Computed values

InGaZnO4 in a low-density amorphous state at 4.75 g/cm³, O atom (bonded to 3 In; 3.32 Å from the defect) at interstitial H (charge -1; as H on metal; nearest metals Ga at 1.6 Å, In at 2.9 Å, Zn at 2.9 Å, In at 3.1 Å and Zn at 3.1 Å) / r2SCAN meta-GGA (remark: not checked against measurements; a learned potential made the glass; the structure isn't a minimum in HSE06; usually not the lowest form at this charge; includes a lasting rearrangement of the glass; without the cell's charged background, about 0.2 eV higher per unit of positive charge; with the core hole its sign may differ) / initial-state O 1s core-level shift (CLS) from the mean O binding energy in the defect-free film: -0.40 eV / initial-state O 1s core-level binding energy shift relative to the same atom in the defect-free structure: -0.10 eV